Calculated properties

AuAlS2 [C2]
functional: TASK
computed minimum vertical band gap: 2.684 eV

IrCuAl₄ [C2/m]
functional: DFT-PBEsol
remark: without LO-TO splitting
top zone-centre optical mode: 415 1/cm

Ti₃Mn₂Fe [P4/mmm], (001) biaxial strain, ε = +3%
functional: DFT-PBEsol
out-of-plane strain normal to (001): -1.778 %

CaZrIr₂ [P4/mmm], (001) biaxial strain, ε = -3%
functional: DFT-r2SCAN
remark: without LO-TO splitting
top zone-centre optical mode: 255 1/cm

CdTlAs3O6 [R3]
functional: SevenNet-0 (machine-learned potential)
remark: without LO-TO splitting
top zone-centre optical mode: 774 1/cm

Ce₂Mn₂SiGe [P4mm]
functional: DFT-r2SCAN
mean atomic volume: 18.9 Å^3/atom

Zr₆CSb [R-3], in the Ti₆CSb lattice
functional: HISS+SOC
computed bandgap energy: 0.00 eV

PdIn [R-3m]
functional: DFT-r2SCAN
mean atomic volume: 18.2 Å^3/atom

Sn₄Si₃Ge [Cm]
functional: DFT-HSE06
energy of mixing ΔE_mix (reference states: SnGe and SnSi, both in space group P-6m2): 2.796 meV/atom

VPbO₂ [R-3m], +2% strain along [11-20], no Poisson relaxation
functional: BEEF-vdW
net spin moment: 0.45 μ_B/atom

ZrWIr6 [P4/mmm]
functional: PET-OMat-S (machine-learned potential)
Voigt–Reuss–Hill shear modulus: 191.7 GPa
modulus of elasticity (Hill average): 473.0 GPa
elastic tensor component C11: 555.9 GPa
elastic tensor component C12: 114.7 GPa
elastic tensor component C13: 206.3 GPa
elastic tensor component C33: 499.1 GPa

TiRhAl₄ [Cmmm]
functional: HISS+SOC
computed bandgap energy: 0.00 eV

TiNi4Ga [Cmmm]
functional: DFT-PBEsol
ΔEf: -0.31 eV atom⁻¹

Ca₃GaAsO₃ [P6₃/mmc]
functional: BLYP
conduction-band effective mass: 0.15 m₀

Hf₄SeS [P-6m2]
functional: DFT-PBEsol
density of states within about 0.2 eV of the Fermi energy: 0.449 states/eV per atom
Voigt–Reuss–Hill shear modulus: 77.94 GPa
modulus of elasticity (Hill average): 196.0 GPa
elastic tensor component C11: 202.6 GPa
elastic tensor component C12: 83.25 GPa
elastic tensor component C13: 93.81 GPa

HfCuGa₂ [P4/mmm]
functional: r²SCAN-L
mean atomic volume: 15.7 Å^3/atom

KCuS [Cmcm]
functional: MACE-MPA-0 (machine-learned potential)
Voigt–Reuss–Hill shear modulus: 22.37 GPa
modulus of elasticity (Hill average): 55.69 GPa
VRH Poisson's ratio: 0.245
longitudinal wave velocity of the polycrystalline aggregate: 4.465 km s⁻¹
polycrystalline shear wave velocity: 2.596 km s⁻¹
ΘD (elastic): 303.9 K

MgYScHfO₆ [R3], (0001) biaxial strain, ε = -2.4%
functional: DFT-r2SCAN
mean atomic volume: 11.8 Å^3/atom

TiRh2Ge [I4/mmm]
functional: DFT-r2SCAN
mean atomic volume: 14.1 Å^3/atom

Ta₆C₅ [C2/m]
functional: HSEsol
computed bandgap energy: 0.00 eV

Ba₂SrAu₃O₆ [C2/m]
functional: SevenNet-0 (machine-learned potential)
ΔEf: -1.46 eV atom⁻¹

SrCo₃AlGa [P6₃/mmc]
functional: DFT-r2SCAN
density of states within about 0.4 eV of the Fermi energy: 0.537 states/eV per atom
spin polarization P close to the Fermi level: -41.52 %
ω_max(Γ) of the simulation cell: 371.1 1/cm
largest atomic spin magnetic moment: 1.473 Bohr magnetons
energy of mixing ΔE_mix (reference states: SrCo₃Ga₂ and SrCo₃Al₂, both in space group P6/mmm): 2.906 meV/atom

MoAs₂ [Fd-3m]
functional: DFT-HSE06
density of states within about 0.2 eV of the Fermi energy: 0.579 states/eV per atom

Ca₄TiN₄ [P-1]
functional: r²SCAN50
computed minimum vertical band gap: 5.156 eV

In2GeS [I-42d]
functional: BEEF-vdW
mean atomic volume: 29.7 Å^3/atom

Na₂ScAsS₄ [P2/m], in the Na₂ScSbS₄ lattice
functional: DFT-PBEsol
lowest ω_opt(Γ) (< 0 if imaginary): -82.68 1/cm
direction-averaged optical dielectric constant: 8.338
directionally averaged long-wavelength refractive index: 2.888

LiSr₄B₃N₆ [Im-3m]
functional: DFT-HSE06
computed bandgap energy: 3.22 eV

ferroelectric LiTaO3 [R3c], +3% biaxial strain in the (0001) plane
functional: DFT-HSE06
computed bandgap energy: 5.20 eV
experiment: unstrained LiTaO3 (R3c): band gap = 4.8 eV

Ni₂CuAg₅ [P2/m]
functional: DFT-PBEsol
density of states within about 0.4 eV of the Fermi energy: 0.687 states/eV per atom
Voigt–Reuss–Hill shear modulus: 47.25 GPa
modulus of elasticity (Hill average): 127.7 GPa
ω_max(Γ) of the simulation cell: 248.8 1/cm
largest atomic spin magnetic moment: 0.244 Bohr magnetons
energy of mixing ΔE_mix (reference states: NiCu₃ and NiAg₃, both in space group R-3m): 52.48 meV/atom

Li2MgH4 [I4/mmm]
functional: PET-OMat-S+D3(BJ) (machine-learned potential)
ΔEf: -0.24 eV atom⁻¹

BaSrBi₂O₂Se₃ [Cm]
functional: DFT (LDA)
mean atomic volume: 24.5 Å^3/atom

CaGeF₆ [R-3]
functional: PBEsol+D3
ΔEf: -3.13 eV atom⁻¹